DFT results

formula & symmetry & system & method & electron affinity χ [eV] \\
\hline
CuC2NH2Br & - & sheet & DFT (r2SCAN) & 3.7 \\
GaAlNAs & Pmn2$_1$, orthorhombic & (100) surface plane, 3.5 Å film & DFT-PBEsol & 3.7 \\
ScSiSe3 & R-3 & sheet, 1 layer & r2SCAN+D3(BJ) & 4.9 \\
Zn$_2$OS & I-42d, tetragonal & (110) surface plane, 3.5 Å film & hybrid DFT (HSE06) & 3.1 \\
PdSnSe$_4$ & - & two-dimensional (2D) nanosheet & DFT (r2SCAN) & 5.2 \\
NaTlO$_2$ & I4$_1$/amd, tetragonal & (101) surface plane, 12.8 Å film & DFT (r2SCAN) & 3.6 \\
K$_3$VO$_4$ & I-42m, tetragonal & (100) surface plane, 13.9 Å film & hybrid DFT (HSE06) & 1.5 \\
Ag2CdSiSeTe3 & Cm & (010) surface, 8.8 Å film & DFT-PBEsol & 4.3 \\
CsCdAs & - & (100) film, about 9 Å thick (on the ordered crystal's own axes) & HISS & 2.1 \\
scheelite-type CsTcO$_4$ & - & (001) surface plane, 13.9 Å film & HLE16 & 5.6 \\
K$_2$Pb$_2$AsSb & P3m1, trigonal & (11-20) surface plane, 6.6 Å film & DFT (r2SCAN) & 3.0 \\
SiAs & - & neutral Si vacancy defect (site 3 of 3) in a sheet, 36-atom cell & HISS+SOC & 4.7 \\